We ran vdW-DF3-opt2 on GaBAl4N6 (space group Cm) and found that its formation energy from the elements is -1.3 eV per atom.
When Pd4In3GaSn4 (space group P-43m) is calculated with PET-OMat-S (machine-learned potential), the formation energy from the elements is -0.4 eV per atom.
When Cd2Sn2S3Te (space group Amm2) is calculated with vdW-DF3-opt2, the formation energy from the elements is -0.4 eV per atom.
When BaAgSb (space group P63/mmc) is calculated with mBEEF, the formation energy from the elements is -0.9 eV per atom.